Computed values

crystal, symmetry, case, method, remark, result
dimerized Si0.5Ge0.5(100)-(2×1) with all dimer atoms singly capped by hydrogen, -, "etch step (*Ge)2(*SiH)Ge• + SF4(g) → (*Ge)2(*SiH)GeF + SF3(g) (the dangling bond taking F from SF4), 1.22 nm² cell", rev-vdW-DF2//r2SCAN+rVV10, not checked against measurements; a structure isn't fully relaxed; one random arrangement of the alloy, ΣE(isolated products) − ΣE(isolated reactants) -0.79 eV; desorption energy of the gas-phase product 0.50 eV
iodine loss from adsorbed SiI2CH3 (SiI2CH3* → SiICH3* + I*) on the Si/Ti-terminated C54-TiSi2(131) slab with bulk axes a < b < c, -, -, optB88-vdW//rev-vdW-DF2, the same calculation in rev-vdW-DF2 missed its lab check, E_a from the adsorbed reactant 0.01 eV
gas-phase oxidative addition Rh(EtCp) + Cl2 → Rh(EtCp)Cl2, -, -, collision theory for hard spheres 5 Å across, "not checked against measurements; no saddle was found, and the real rate may be far lower; needs a change of spin, so may be far slower; may be far slower at low pressure", decadic logarithm of an upper limit on the high-pressure rate constant k_∞ (cm³ molecule⁻¹ s⁻¹) on the singlet potential energy surface at 100 °C -9.5; decadic logarithm of an upper limit on the high-pressure rate constant k_∞ (cm³ molecule⁻¹ s⁻¹) on the singlet potential energy surface at 200 °C -9.5; decadic logarithm of an upper limit on the high-pressure rate constant k_∞ (cm³ molecule⁻¹ s⁻¹) on the singlet potential energy surface at 300 °C -9.4; decadic logarithm of an upper limit on the high-pressure rate constant k_∞ (cm³ molecule⁻¹ s⁻¹) on the singlet potential energy surface at 400 °C -9.4
wurtzite AlN, P63mc, "interstitial Ni, charge +1, 1 unpaired electron, no free-carrier scattering, 1e20 defects/cm³, averaged over directions", PBEsol (partly with r2SCAN force constants) + T-matrix and Boltzmann transport, the same calculation in r2SCAN missed its lab check on dopants that give free carriers; the defect's scattering is probably a little low; leaves out scattering by the defect's spin or reorientation; sensitive to a small gap between the defect's levels, LTC at room temperature with the defect modelled as massless and altering only the interatomic force constants 113 W/m-K